Formula	System	Theory	Remark	Result
Mo-doped α-Ga2O3 (space group R-3c), 1.56% Mo on the Ga sublattice, 6.5×10²⁰ cm⁻³	neutral dopants in a periodic supercell, undoped r2SCAN lattice parameters, without SOC	LAK on r²SCAN geometries	not checked against measurements	theoretical mean in-gap impurity-band position ⟨E_IB⟩ − E_VBM (majority spin) 2.67 eV; theoretical lower edge of the majority-spin in-gap impurity band relative to the VBM 2.63 eV; theoretical highest energy of the dopant-induced gap band in the majority spin channel with respect to the VBM 2.75 eV; fractional occupation of the majority-spin impurity band in the band gap 100 %; dopant (Mo) contribution to the spin-majority defect band in the gap 79 %; degree of localisation of the majority-spin in-gap impurity band on the atoms neighbouring Mo 13 %
AlP (F-43m) with O replacing 3.12% of the P atoms (7.6×10²⁰ cm⁻³)	neutral dopants in a periodic supercell, lattice constants fixed at the undoped r2SCAN values, 3m site symmetry, without SOC	LAK on r²SCAN geometries	not checked against measurements	theoretical mean in-gap impurity-band position ⟨E_IB⟩ − E_VBM (majority spin) 1.49 eV; theoretical lower edge of the majority-spin in-gap impurity band relative to the VBM 1.32 eV; theoretical highest energy of the dopant-induced gap band in the majority spin channel with respect to the VBM 1.54 eV; fractional occupation of the majority-spin impurity band in the band gap 100 %; dopant (O) contribution to the spin-majority defect band in the gap 13 %; degree of localisation of the majority-spin in-gap impurity band on the atoms neighbouring O 37 %
heavily indium-doped ZnTe (F-43m, 1.1×10²¹ dopant atoms/cm³ on 6.25% of the zinc sites)	non-SOC calculation, ordered array of charge-neutral dopants, undoped r2SCAN+rVV10 cell parameters	TASK on r²SCAN geometries	not checked against measurements	theoretical mean in-gap impurity-band position ⟨E_IB⟩ − E_VBM (majority spin) 1.93 eV; theoretical lower edge of the majority-spin in-gap impurity band relative to the VBM 1.64 eV; theoretical highest energy of the dopant-induced gap band in the majority spin channel with respect to the VBM 2.00 eV; fractional occupation of the majority-spin impurity band in the band gap 100 %; dopant (In) contribution to the spin-majority defect band in the gap 28 %; degree of localisation of the majority-spin in-gap impurity band on the atoms neighbouring In 56 %
cubic BN (F-43m) with a 6.25% Si fraction on the N sublattice (5.3×10²¹ cm⁻³)	neutral dopants in a periodic supercell, lattice constants fixed at the undoped r2SCAN values, -43m site symmetry, without SOC	LAK on r²SCAN geometries	not checked against measurements; another form is close in energy, and other methods may prefer it; its carriers are neither clearly free nor bound; the valence band edge is ill-defined	theoretical mean in-gap impurity-band position ⟨E_IB⟩ − E_VBM (majority spin) 1.32 eV; theoretical lower edge of the majority-spin in-gap impurity band relative to the VBM 0.91 eV; theoretical highest energy of the dopant-induced gap band in the majority spin channel with respect to the VBM 1.89 eV; fractional occupation of the majority-spin impurity band in the band gap 100 %; dopant (Si) contribution to the spin-majority defect band in the gap 27 %; degree of localisation of the majority-spin in-gap impurity band on the atoms neighbouring Si 32 %